Simulation summary

* Ba₃Sc₂O₅F₂ (space group I4/mmm): PBE0 calculated VBM–CBM gap 6.3 eV
* LaLuAl₂O₆ (space group Pm): r2SCAN average distance from the Al site to the atoms in its nearest-neighbour shell 2.030 Å